ordered Hf₀.₅Zr₀.₅TaO₄ [P-4m2, tetragonal] by SevenNet-l3i5 (machine-learned potential) => lowest optical-branch frequency at the BZ center (negative for an imaginary mode) -63.90 1/cm
In3PNSb [Imm2] by MACE-MPA-0 (machine-learned potential) => lowest optical-branch frequency at the BZ center (negative for an imaginary mode) 39.27 1/cm
YAlO₃ [Pm-3m, cubic], at the lattice parameters of LaAlO₃ by MACE-MPA-0 (machine-learned potential) => lowest optical-branch frequency at the BZ center (negative for an imaginary mode) -133.8 1/cm
HgAg₃ [Pm-3m, cubic], at the lattice parameters of HgTi₃ by PET-OMAD-S (machine-learned potential) => lowest optical-branch frequency at the BZ center (negative for an imaginary mode) 98.63 1/cm
GaAl₆P₇ [R3m, rhombohedral] by PBEsol => lowest optical-branch frequency at the BZ center (negative for an imaginary mode) 50.72 1/cm
CoAuZn₂ [P4/mmm, tetragonal] by PET-OMat-S (machine-learned potential) => lowest optical-branch frequency at the BZ center (negative for an imaginary mode) 97.40 1/cm
ordered YIn₀.₅Ga₀.₅O₃ [P-3m1, trigonal] by PBEsol => lowest optical-branch frequency at the BZ center (negative for an imaginary mode) -114.7 1/cm
As₂Te₃, two-dimensional (2D) nanosheet, ε = +1.5% along the shortest lattice translation, zero transverse strain by PBEsol => lowest optical-branch frequency at the BZ center (negative for an imaginary mode) 37.20 1/cm